Simulation summary

crystal & symmetry & case & method & remark & transition level above the valence band top at a hydrostatic volume change of -1.5% (0/-2) [eV] & transition level above the valence band top at a hydrostatic volume change of +1.5% (0/-2) [eV] & transition level above the valence band top at -2% biaxial strain in the (001) plane (0/-2) [eV] & transition level above the valence band top at +2% biaxial strain in the (001) plane (0/-2) [eV] & transition level above the valence band top at -1% strain under uniaxial stress along [100] (0/-2) [eV] & transition level above the valence band top at +1% strain under uniaxial stress along [100] (0/-2) [eV] \\
\hline
InGaZnO$_{4}$ & P2/m, monoclinic & O$_\text{i}$–Mg$_\text{Zn}$, ordered cation arrangement, most stable geometry at each charge q & DFT-HSE06 & the pair may not be bound; not checked against measurements & 2.654 & 2.701 & 2.806 & 2.500 & 2.686 & 2.675 \\